| compound | case | theory | remark | result |
|---|---|---|---|---|
| the reaction CHC(C)OH* → CHC(C)O* + H* on Ir(211) | - | r2SCAN+rVV10//rev-vdW-DF2 | the same calculation in rev-vdW-DF2 missed its lab check | ETS − EIS, with the adsorbed reactant as initial state 0.78 eV |
| elementary step CHCH2CHC* + * → CCH2CHC* + H* on Ru(0001) | - | rev-vdW-DF2 | this method missed its lab check | ETS − EIS, with the adsorbed reactant as initial state 0.22 eV |
| the reaction P2* → 2 P* on Al/Co-terminated CoAl(110) | - | RPBE//rev-vdW-DF2 | the saddle has no imaginary mode on a rigid slab | ETS − EIS, with the adsorbed reactant as initial state 0.25 eV |
| the reaction Ti(CH3C(CH2)CH3)(CH3)Cl2* → Ti(CH3)Cl2* + CH3C(CH2)CH3* on Al-terminated Al3Ti(110) | - | r2SCAN+rVV10//rev-vdW-DF2 | the same calculation in rev-vdW-DF2 missed its lab check; the saddle is mainly another motion than the bond's breaking | ETS − EIS, with the adsorbed reactant as initial state 0.72 eV |
| MoOI(ads) → MoO(ads) + I(ads) on hexagonal MoSi2(10-11) (Si termination) | - | RPBE//rev-vdW-DF2 | - | ETS − EIS, with the adsorbed reactant as initial state 0.80 eV |
| elementary step CH3CH2O* + * → CH3CHO* + H* on Co(0001) | - | rev-vdW-DF2 | this method missed its lab check | ETS − EIS, with the adsorbed reactant as initial state 0.85 eV |
| surface dissociation step CHCCCHCHC* + * → CCHCHCCC* + H* on Al/Ir-terminated IrAl(110) | - | rev-vdW-DF2 | this method missed its lab check | ETS − EIS, with the adsorbed reactant as initial state 0.90 eV |
| surface dissociation step CHNH2* + * → CHNH* + H* on Co/Si-terminated CoSi2(110) | - | rev-vdW-DF2 | this method missed its lab check | ETS − EIS, with the adsorbed reactant as initial state 0.92 eV |
| breakdown of C2H5 already adsorbed on Al-terminated θ-CuAl2(001) into co-products CH3* and CH2* | - | RPBE//rev-vdW-DF2 | - | ETS − EIS, with the adsorbed reactant as initial state 1.87 eV |
| the reaction RhCl(CO)* → RhCl* + CO* on Rh(111) precovered with 6.0 CO per nm² | 1.01 nm² cell | r2SCAN+rVV10//rev-vdW-DF2 | the same calculation in rev-vdW-DF2 missed its lab check on clean surfaces' barriers; only an estimate, as no saddle converged; the slab's lower magnetic state isn't used | ETS − EIS, with the adsorbed reactant as initial state 0.81 eV; TS energy shift, covered minus clean surface, gas-referenced 0.61 eV |
| cyclo[C(O)CCHCHCHCHCHCH]* → cyclo[C(O)CCCHCHCHCHCH]* + H* on Cu(111) | - | RPBE//rev-vdW-DF2 | - | ETS − EIS, with the adsorbed reactant as initial state 1.30 eV |
| cleavage of fluorine from surface-bound SiFI3, with SiI3 and F both staying adsorbed, on NiSi2(111) terminated by silicon | - | rev-vdW-DF2 | this method missed its lab check; the path may rise further; only an estimate, as no saddle converged | ETS − EIS, with the adsorbed reactant as initial state 0.34 eV; transition-state energy referenced to the vapour-phase reactant -0.34 eV |
| the reaction N2* → 2 N* on Ni-terminated δ-Ni2Si(100) (axes b < a < c) | - | r2SCAN+rVV10//rev-vdW-DF2 | the same calculation in rev-vdW-DF2 missed its lab check; a much lower path may exist | ETS − EIS, with the adsorbed reactant as initial state 2.54 eV; transition-state energy referenced to the vapour-phase reactant 1.52 eV |
| H transfer from adsorbed cyclo[CH(SiH)CHCHCHCH] to the Si-terminated IrSi(011) surface (indexed with b < a < c) to form adsorbed cyclo[CH(Si)CHCHCHCH] | - | r2SCAN+rVV10//rev-vdW-DF2 | the same calculation in rev-vdW-DF2 missed its lab check | ETS − EIS, with the adsorbed reactant as initial state 0.38 eV |
| SiHF3* → SiHF2* + F* on the Si/Ti-terminated C54-TiSi2(131) surface (lattice parameters a < b < c) | - | rev-vdW-DF2 | this method missed its lab check; the barrier may be too low, as DFT didn't follow the whole path | ETS − EIS, with the adsorbed reactant as initial state 0.06 eV; transition-state energy referenced to the vapour-phase reactant -1.21 eV |
| the reaction RuCl2* → RuCl* + Cl* on Ru/Si-terminated CsCl-type RuSi(110) | - | RPBE//rev-vdW-DF2 | - | ETS − EIS, with the adsorbed reactant as initial state 0.87 eV |
| the reaction SiH2I2* → SiHI2* + H* on Si-terminated tetragonal WSi2(112) | - | r2SCAN+rVV10//rev-vdW-DF2 | the same calculation in rev-vdW-DF2 missed its lab check | ETS − EIS, with the adsorbed reactant as initial state 0.25 eV; transition-state energy referenced to the vapour-phase reactant -0.41 eV |
| elementary step Ta(NH3)Cl4* → Ta(HCl)(NH2)Cl3* on the N termination of ε-TaN(10-11) | - | optB88-vdW//rev-vdW-DF2 | the same calculation in rev-vdW-DF2 missed its lab check; only an estimate, as no saddle converged; further bonds break past the saddle | ETS − EIS, with the adsorbed reactant as initial state 1.85 eV |
| reaction Al(Cp)* → Al* + (Cp)* on Al-terminated RuAl(100) | - | optB88-vdW//rev-vdW-DF2 | the same calculation in rev-vdW-DF2 missed its lab check; DFT didn't follow the whole path | ETS − EIS, with the adsorbed reactant as initial state 0.31 eV; transition-state energy referenced to the vapour-phase reactant -0.60 eV |
| surface reaction Pt(CH2CHCH2)_ad → Pt_ad + CH2CHCH2_ad on PtSi(011) (Si-terminated, b < a < c axis convention) | - | r2SCAN+rVV10//rev-vdW-DF2 | the same calculation in rev-vdW-DF2 missed its lab check | ETS − EIS, with the adsorbed reactant as initial state 0.51 eV |
| elementary step CHCHO* + * → C2H2* + O* on Mo(111) | - | r2SCAN+rVV10//rev-vdW-DF2 | the same calculation in rev-vdW-DF2 missed its lab check | ETS − EIS, with the adsorbed reactant as initial state 0.68 eV |
| Cl–H bond scission of HCl* to Cl* + H* over the Ni/Si termination of NiSi(111) | - | r2SCAN+rVV10//rev-vdW-DF2 | the same calculation in rev-vdW-DF2 missed its lab check | ETS − EIS, with the adsorbed reactant as initial state 0.01 eV; transition-state energy referenced to the vapour-phase reactant -0.28 eV |
| dissociation step *CH3C(CH)CH → *CH3CCH + *CH on the (110) facet of NiAl terminated by both Al and Ni | - | RPBE//rev-vdW-DF2 | - | ETS − EIS, with the adsorbed reactant as initial state 0.98 eV |
| dissociation of adsorbed Al(N(CH3)2)3 into adsorbed Al(N(CH3)2)2 and N(CH3)2 on Al/Rh-terminated RhAl(110) | - | RPBE//rev-vdW-DF2 | - | ETS − EIS, with the adsorbed reactant as initial state 0.45 eV; transition-state energy referenced to the vapour-phase reactant -0.38 eV |
| the reaction Ti(HBr)(NH)Br* → Ti(NH)Br* + HBr* on N/Ti-terminated TiN(100) | - | optB88-vdW//rev-vdW-DF2 | the same calculation in rev-vdW-DF2 missed its lab check; freeing the products takes more than this barrier; a reactant or product has no intact minimum | ETS − EIS, with the adsorbed reactant as initial state 0.14 eV |
| surface step SiCl3OC(CH3)(CHC(CH3)(O))* → SiCl2OC(CH3)(CHC(CH3)(O))* + Cl* on the Co/Si-terminated CoSi(100) surface | - | r2SCAN+rVV10//rev-vdW-DF2 | the same calculation in rev-vdW-DF2 missed its lab check; a lower, chelated state may have been missed; the slab's lower magnetic state isn't used | ETS − EIS, with the adsorbed reactant as initial state 0.74 eV |
| the reaction CHC* → C2* + H* on W(110) | - | r2SCAN+rVV10//rev-vdW-DF2 | the same calculation in rev-vdW-DF2 missed its lab check | ETS − EIS, with the adsorbed reactant as initial state 1.04 eV |
| the reaction SiCl3CH3* → SiCl2CH3* + Cl* on Si-terminated Mo3Si(110) | - | optB88-vdW//rev-vdW-DF2 | the same calculation in rev-vdW-DF2 missed its lab check | ETS − EIS, with the adsorbed reactant as initial state 0.40 eV; transition-state energy referenced to the vapour-phase reactant -0.18 eV |
| cleavage of iodine from surface-bound SiF2I2, with SiF2I and I both staying adsorbed, on NbSi2(10-12) terminated by silicon | - | r2SCAN+rVV10//rev-vdW-DF2 | the same calculation in rev-vdW-DF2 missed its lab check; the saddle is mainly another motion than the bond's breaking | ETS − EIS, with the adsorbed reactant as initial state 0.18 eV; transition-state energy referenced to the vapour-phase reactant -0.35 eV |
| reaction Al(MeCp)Cl* → Al(MeCp)* + Cl* on Al/Sc-terminated Al3Sc(111) | - | rev-vdW-DF2 | this method missed its lab check | ETS − EIS, with the adsorbed reactant as initial state 0.06 eV |
| reaction Rh(C2H4)* → Rh* + C2H4* on Si-terminated MnP-type RhSi(011) (axes b < a < c) | - | optB88-vdW//rev-vdW-DF2 | the same calculation in rev-vdW-DF2 missed its lab check | ETS − EIS, with the adsorbed reactant as initial state 1.25 eV |
| the reaction HN(CH3)2* → N(CH3)2* + H* on Mo/N-terminated β-Mo2N(001) | - | rev-vdW-DF2 | this method missed its lab check | ETS − EIS, with the adsorbed reactant as initial state 1.02 eV; transition-state energy referenced to the vapour-phase reactant -0.49 eV |